transition-state theory on r²SCAN+rVV10 with PBEsol's prefactor run on homoepitaxial Ru adatom at the A step of Ru(0001) (square microfacet, Sb in every third edge site) (remark: this method missed its lab check on barriers; the adatom is metastable, as it's lower once it enters or rearranges the surface; the program warned about an electronic state; functionals disagree on its spin; the slab's magnetism may be an artefact; the added element's arrangement is assumed) finished: rate constant k(25 °C) per path for terrace hops = 32000 s⁻¹, rate constant k(100 °C) per path for terrace hops = 1.3e+06 s⁻¹, rate constant k(250 °C) per path for terrace hops = 8.7e+07 s⁻¹
PBEsol on r²SCAN geometries run on ZrC in Fm-3m, Pt migration by the vacancy mechanism, on Zr's site, paired with a vacancy of Zr (remark: not checked against measurements; a lower path may be missing; activation energies built on it missed their lab check) finished: 3D migration barrier = 6.27 eV, highest transition-state energy among the impurity hops, referenced to the ground-state impurity–vacancy complex = 4.72 eV
r²SCAN+rVV10 run on α-cristobalite SiO2(101) with 4.9 single silanols per nm², O atom (in a molecule with no bond to the surface; bonded to C and Sb; accepting an H bond from O; one of 3 alike) of intact adsorbed Sb(OEt)3, coverage 0.61 per nm² finished: d_O-C = 1.44 Å, d_O-Sb = 1.99 Å, hydrogen-bond distance to the H of the donor O–H group = 1.76 Å, Δz above the uppermost heavy atom of the adsorbate-free surface = 1.7 Å
r²SCAN+rVV10 run on polar orthorhombic (Pca21) Hf0.25Zr0.75O2 with La on 6.25% of the cation sites and compensating vacancies on 1.56% of the O sites, stress-free, one quasi-random Zr23Hf7La2O63 cell, single domain, axis 1 the long one and 3 along the polarization as counted from fluorite (remark: not checked against measurements) finished: elastic stiffness coefficient c11 (Voigt notation) = 349 GPa, elastic stiffness coefficient c22 (Voigt notation) = 355 GPa, elastic stiffness coefficient c33 (Voigt notation) = 356 GPa, elastic stiffness coefficient c23 (Voigt notation) = 121 GPa, elastic stiffness coefficient c13 (Voigt notation) = 108 GPa, elastic stiffness coefficient c12 (Voigt notation) = 136 GPa
hybrid DFT (HSE06) run on cubic BN, iron atom occupying a boron lattice site, total magnetization (μB): 0 for q = +1, 1 for q = 0, metastable minimum for q = 0 (remark: a lower electronic state was found) finished: E(+/0) - E_VBM = 1.99 eV, E_CBM - E(+/0) = 3.80 eV
DFT-PBEsol run on amorphous InGaZnO₄ slab bearing 6.9 OH per square nanometer of surface, band of the O-H stretch of hydrogen-bonded OH bonded to two Zn (the higher in wavenumber of 2 such; one mode per cell) at the reacting site after the step O-MoO2Cl* + H2O → O-MoO2(OH)* + HCl (earlier: MoO2Cl2 binds at O-H and loses Cl as HCl), 1.2 nm² supercell (remark: not checked against measurements; one small patch, and a learned potential made the glass; the product may have lower forms) finished: IR intensity per cell with the field normal to the surface = 32 km/mol
r²SCAN molecular dynamics run on F/Ge(100) at a coverage of 4.7 nm⁻² (substrate initially bare with p(2×2) buckled dimers), recoil ejection of GeF from the surface, one run with GeF recoiling as a unit at an initial 6.046 eV along the outward normal, bound to the surface by 3 Ge–Ge bonds, its Ge starting 1.64 Å below the uppermost atom, 1.28 nm² supercell at 0 K finished: outward z-displacement of GeF at time 15.45 fs = 0.54 Å, outward z-displacement of GeF at time 32.18 fs = 1.05 Å, outward z-displacement of GeF at time 51.3 fs = 1.53 Å, outward z-displacement of GeF at time 74.18 fs = 2.03 Å, outward z-displacement of GeF at time 100.33 fs = 2.53 Å, outward z-displacement of GeF at time 129.75 fs = 3.02 Å
HSE06 ΔSCF on r²SCAN+rVV10 geometries run on hydroxylated m-ZrO₂(1̄11) at a bridging OH coverage of 4.5 nm⁻², N atom (bonded to 3 Si, and to Zr of the surface) of intact adsorbed trisilylamine, coverage = 0.75/nm2 (remark: its lab check passed, but had no case like this) finished: N 1s binding energy (referenced to the vacuum level of the adsorbate-free surface, calibrated to one measured line) = 402.12 eV
r²SCAN on HSE06 geometries run on 4H-SiC, vanadium atom occupying a silicon lattice site neighboring a carbon monovacancy, 4H polytype, charge +2, spin 1/2, on the hexagonal site of C and the quasi-cubic site of Si, about Cs symmetry, nucleus: C with 4 Si at 1.86 to 1.97 Å, 2.85 Å from the atom with the most spin finished: atomic spin population (Voronoi partitioning) = 0.026 electrons
r²SCAN+rVV10 run on tetragonal ordered Mg₀.₅Zn₀.₅Se in P4̄m2, No. 115, platinum atom occupying a zinc lattice site, ordered alloy finished: QTAIM charge of the Pt atom with the defect in the +2 charge state = 0.17 e, QTAIM charge of the Pt atom with the defect in the 0 charge state = 0.09 e, QTAIM charge of the Pt atom with the defect in the -1 charge state = -0.21 e, QTAIM charge of the Pt atom with the defect in the -2 charge state = -0.70 e
DFT (r2SCAN) run on fluorite CaF₂, erbium atom occupying a calcium lattice site finished: N_unpaired (excluding 4f, q = +1) = 0.0, N_unpaired (excluding 4f, q = 0) = 1
r²SCAN ΔSCF on HSE06 geometries run on amorphous SiO₂ film on a β-Ga₂O₃(2̄01) substrate, Si atom (bonded to 4 O at 1.61 to 1.73 Å; 2.9 Å from the defect's centre; 0.3 Å into the amorphous SiO2 from the interface) at an O vacancy (charge +2; 1.3 Å into the amorphous SiO2 from the interface) in a stack (remark: atoms' shifts narrowly missed their lab check; one small model of the interface; includes a wider rearrangement of the stack; atoms move off their sites; the frozen core made Si's shifts 12% too large in test molecules) finished: Si 2p binding energy shift relative to the average inside the defect-free amorphous SiO₂ = 0.88 eV